Computed values

GaN, -1.2% biaxial strain in the (11-20) plane
functional: PBEsol
energy relative to the unstrained structure: 4.616 meV per atom

Fe2GaAs (P21), -2% biaxial strain in the (001) plane
functional: MACE-MPA-0 (machine-learned potential)
energy relative to the unstrained structure: 6.588 meV per atom
average in-plane stress (tensile positive): -4.257 GPa

GeSiCSn (P3m1, No. 156), +1.2% uniaxial strain along [0001]
functional: MACE-MPA-0 (machine-learned potential)
energy relative to the unstrained structure: 1.142 meV per atom
tension-positive uniaxial stress: 1.590 GPa

NaSnP (P63mc, No. 186), +3% biaxial strain in the (10-10) plane
functional: AM05
energy relative to the unstrained structure: 8.249 meV per atom
average in-plane stress (tensile positive): 1.792 GPa

Cd3Ga2SnO8 (Cm), +2% biaxial strain in the (100) plane
functional: PBE
energy relative to the unstrained structure: 5.384 meV per atom
average in-plane stress (tensile positive): 3.278 GPa

LiTl2Bi3Se6 (C2/m, No. 12), -1.5% biaxial strain in the (010) plane
functional: PET-OMat-S (machine-learned potential)
energy relative to the unstrained structure: 2.631 meV per atom
average in-plane stress (tensile positive): -1.002 GPa

ZnPbO2 (P4mm, No. 99), +0.8% uniaxial strain along [110]
functional: vdW-DF-cx
remark: doubtful: it relaxed to a cell whose proportions differ from the given one's by over 8%
energy relative to the unstrained structure: 0.589 meV per atom
tension-positive uniaxial stress: 1.626 GPa

tausonite (SrTiO3), -2% uniaxial strain along [001]
functional: rigid-ion Morse (force field)
energy relative to the unstrained structure: 2.776 meV per atom
tension-positive uniaxial stress: -3.763 GPa

TiIrSi (Pnma), +2.4% uniaxial strain along [010]
functional: SevenNet-0 (machine-learned potential)
energy relative to the unstrained structure: 1.689 meV per atom
tension-positive uniaxial stress: 1.586 GPa

Hf3ZrO8 (P1, No. 1), +1.5% shear strain between [010] and [001]
functional: PBEsol
energy relative to the unstrained structure: 0.805 meV per atom
shear stress component: 1.508 GPa

Sn2GeSeTe2 (P-3m1, No. 164), -1.5% biaxial strain in the (10-10) plane
functional: PBE
energy relative to the unstrained structure: 3.812 meV per atom
average in-plane stress (tensile positive): -1.343 GPa

Ge5SiN8 (I-4, No. 82), +0.5% biaxial strain in the (001) plane
functional: PBEsol
energy relative to the unstrained structure: 0.348 meV per atom
average in-plane stress (tensile positive): 1.312 GPa

YSc4N5 (Immm, No. 71), -3% biaxial strain in the (100) plane
functional: LAK
energy relative to the unstrained structure: 35.03 meV per atom
average in-plane stress (tensile positive): -15.48 GPa

ScBiO3 (Cc, No. 9), -3.6% biaxial strain in the (100) plane, other dimensions held
functional: PBEsol
energy relative to the unstrained structure: 30.18 meV per atom
average in-plane stress (tensile positive): -10.39 GPa

InAlN2 (Pmn21, No. 31), -3% biaxial strain in the (001) plane
functional: PET-MAD-S 1.6 (machine-learned potential)
energy relative to the unstrained structure: 27.93 meV per atom
average in-plane stress (tensile positive): -12.12 GPa

Ta2O5 (Cmmm), -1% biaxial strain in the (100) plane
functional: PET-OMAD-S (machine-learned potential)
energy relative to the unstrained structure: 4.178 meV per atom
average in-plane stress (tensile positive): -4.947 GPa